DFT results

Within r2SCAN on r2SCAN+rVV10 geometries, a freestanding anatase (I41/amd) TiO<sub>2</sub> (101) slab with 6 cation layers (2×1 cell, bare, doped with 2 Y for Ti and 1 O vacancy per 39 Å² cell, dopants in the outermost cation layer) (remark: the same calculation in r2SCAN+rVV10 missed its lab check) is found to have an Y segregation energy relative to the slab centre (negative if favourable) of -0.350 eV per Y.
an unsupported 6-cation-layer (010) slab cleaved from ferroelectric o-ZrO<sub>2</sub> (Pca21) (polar axis c, 2×1 cell, bare, doped with 2 Y for Zr and 1 O vacancy per 54 Å² cell, dopants in the outermost cation layer) was studied in LDA on r2SCAN+rVV10 geometries (remark: the same calculation in r2SCAN+rVV10 missed its lab check; the doped film is only metastable with the dopants in the middle; includes a rearrangement of a face with the dopants in the middle), where its Y segregation energy relative to the slab centre (negative if favourable) equals 0.039 eV per Y.